Simulation summary

formula  symmetry  functional  remark  enthalpy of mixing ΔH_mix from the P-6m2 end members La2GaAl2Ge and La2GaAl2Sn [meV/atom]
orthorhombic La4Ga2Al4SnGe  Imm2  MACE-MPA-0 (machine-learned potential)  doubtful: the cell and its end members may not have kept one structure  -1.476